DFT results

PBEsol run on Nb3 Zr1 in Cmmm, ε_biax = -1.2% in the (001) plane finished: longest Zr–X distance (X = first-shell neighbor) = 3.454 Å, lattice strain Δd/d_0 of the (001) planes = 1.873 %
PBE run on Ge1 Ni2 Zn1 Zr2 in Amm2, +1% uniaxial strain parallel to [010] finished: longest Zr–X distance (X = first-shell neighbor) = 3.352 Å, avg. transverse strain ε_T = -0.263 %
PBEsol run on HfZr2TiO8 in C222, +0.8% uniaxial strain along [001] finished: longest Zr–X distance (X = first-shell neighbor) = 2.162 Å, avg. transverse strain ε_T = -0.339 %
PBEsol run on HfZr2TaSi4 in Pmmm finished: longest Zr–X distance (X = first-shell neighbor) = 3.052 Å
LDA run on ordered Zr0.25Ti0.75O2 in C2/m, ε_biax = -1% in the (001) plane finished: longest Zr–X distance (X = first-shell neighbor) = 2.061 Å, lattice strain Δd/d_0 of the (001) planes = 1.267 %
PBEsol run on Sr2ZrTiO6 in Amm2, at 6 GPa finished: longest Zr–X distance (X = first-shell neighbor) = 2.063 Å, volumetric strain = -3.769 %
PBE+D3(BJ) run on BaZrTe6 in Amm2, -3% biaxial strain in the (001) plane finished: longest Zr–X distance (X = first-shell neighbor) = 3.120 Å, lattice strain Δd/d_0 of the (001) planes = 1.354 %
PBE run on N2 O1 Zr2 in P1, -4.5% uniaxial strain parallel to [001] finished: longest Zr–X distance (X = first-shell neighbor) = 2.507 Å, avg. transverse strain ε_T = 1.111 %
PBEsol run on ordered Hf0.5Zr0.5O2 in Pmmn, ε_biax = -1% in the (001) plane finished: longest Zr–X distance (X = first-shell neighbor) = 2.063 Å, lattice strain Δd/d_0 of the (001) planes = 0.451 %
PBE run on ZrTiO4 in P21212, -0.5% biaxial strain in the (010) plane finished: longest Zr–X distance (X = first-shell neighbor) = 2.224 Å, lattice strain Δd/d_0 of the (010) planes = 0.449 %
LDA run on HfZrAs4 in Pmn21, -3% biaxial strain in the (100) plane finished: longest Zr–X distance (X = first-shell neighbor) = 2.846 Å, lattice strain Δd/d_0 of the (100) planes = 2.623 %
PBE run on ZrTa2TiSi4 in Pmm2 finished: longest Zr–X distance (X = first-shell neighbor) = 3.090 Å
PBEsol run on ordered Zr0.125Ti0.875N in C2/m, ε_biax = +0.5% in the (001) plane finished: longest Zr–X distance (X = first-shell neighbor) = 2.192 Å, lattice strain Δd/d_0 of the (001) planes = -0.354 %
PBEsol run on Cu1 Zr1 in Cm, +2.4% uniaxial strain parallel to [100] finished: longest Zr–X distance (X = first-shell neighbor) = 3.355 Å, avg. transverse strain ε_T = -0.885 %
PBE run on Ba4SrZr5O15 in Cmmm, +0.75% biaxial strain in the (001) plane finished: longest Zr–X distance (X = first-shell neighbor) = 2.135 Å, lattice strain Δd/d_0 of the (001) planes = -0.387 %
PBEsol run on HfZr3O8 in Pmm2, +1% biaxial strain in the (100) plane finished: longest Zr–X distance (X = first-shell neighbor) = 2.084 Å, lattice strain Δd/d_0 of the (100) planes = -0.769 %
PBE run on ZrTi3Si2Ge2 in Pmm2, at 8 GPa finished: longest Zr–X distance (X = first-shell neighbor) = 2.924 Å, volumetric strain = -6.911 %
PBEsol run on Ge1 Si1 Ta1 Zr1 in Pmm2, ε_biax = +1% in the (010) plane finished: longest Zr–X distance (X = first-shell neighbor) = 3.184 Å, lattice strain Δd/d_0 of the (010) planes = -0.963 %
PBE run on BaZrFe4P4 in C2/m, -1.6% biaxial strain in the (100) plane finished: longest Zr–X distance (X = first-shell neighbor) = 3.297 Å, lattice strain Δd/d_0 of the (100) planes = 6.165 %
PBE run on GeZrO4 in P21/m, -2% uniaxial strain along [010] finished: longest Zr–X distance (X = first-shell neighbor) = 2.242 Å, avg. transverse strain ε_T = 0.150 %
r2SCAN run on ordered Zr0.125Hf0.875Si in Pmmm, at 8 GPa finished: longest Zr–X distance (X = first-shell neighbor) = 2.979 Å, volumetric strain = -6.633 %
PBEsol run on S2 Zr1 in P2_1/c, ε_biax = -2.4% in the (001) plane finished: longest Zr–X distance (X = first-shell neighbor) = 2.620 Å, lattice strain Δd/d_0 of the (001) planes = 2.472 %
r2SCAN run on ordered Zr0.4Ti0.6N in C2/m, at 4.5 GPa finished: longest Zr–X distance (X = first-shell neighbor) = 2.282 Å, volumetric strain = -1.637 %
PBE+D3(BJ) run on S4 Sn1 Zr1 in P2/m, at 1 GPa finished: longest Zr–X distance (X = first-shell neighbor) = 2.597 Å, volumetric strain = -2.734 %